| compound | symmetry | method | average distance between Ta and its 4 nearest neighbours [angstrom] | average distance between Nb and its 4 nearest neighbours [angstrom] |
|---|---|---|---|---|
| ordered ScTa0.5Nb0.5O4 | C2 | DFT (r2SCAN) | 1.905 | 1.895 |